Q: What does transition-state theory on HSE06-D3(BJ)//r2SCAN+rVV10 with a ωB97M-V cluster correction give for the etch step (*O)3SiF + HF(g) + MeOH(g) → (*O)2SiF2 + *OH + CH3OH(g) (HF breaking the Si-O back bond, with MeOH as the proton's relay) on amorphous SiO2 with a surface OH density of 4.1 nm⁻² (at the Si that starts bonded to F at 1.58, O at 1.60, O at 1.61 and O at 1.63 Å, whose 1.63 Å bond breaks, 1.45 nm² cell) (remark: r2SCAN+rVV10 missed its lab check on barriers; one patch of a glass that a learned potential made; one site of one small amorphous model; the reference surface relaxed to a lower form; the surface is metastable, as it has a lower form)?
A: The log10 of the rate constant of crossing the barrier in s⁻¹ (from the adsorbed state, 25 °C) is 0.5, the log10 of the rate constant of crossing the barrier in s⁻¹ (from the adsorbed state, 250 °C) is 5.4 and the log10 of the rate constant of crossing the barrier in s⁻¹ (from the adsorbed state, 600 °C) is 7.9.